## monoclinic Ni2ZnB (C2/m), face: (0 0 1), rich: Zn
r²SCAN results
E_surf of the energetically preferred (001) termination in the Zn-rich limit: 1.27 J/m^2
work function of the most stable (001) termination in the Zn-rich limit: 4.53 eV